Simulation summary

Calculations on the reaction SiF(OH)(g) → Si(OH)(g) + F(g) with r2SCAN-D4//ωB97X-D3(BJ) (remark: not checked against measurements) yield a BDE(0 K) of 6.42 eV.
With CCSD(T)//ωB97X-D3(BJ), we obtain for the gas-phase dissociation AlH(NHtBu) → AlH + NHtBu (remark: not checked against measurements) a BDE(0 K) of 2.81 eV.
With CCSD(T)//ωB97X-D3(BJ), we obtain for the gas-phase dissociation PMe2(NCO) → PMe2 + NCO (remark: not checked against measurements) a BDE(0 K) of 3.89 eV.
With PBE0-D3(BJ)//ωB97X-D3(BJ), we obtain for cleavage of the Ti(NH2)3–NH2 bond in gas-phase Ti(NH2)4 (remark: not checked against measurements) a BDE(0 K) of 3.52 eV.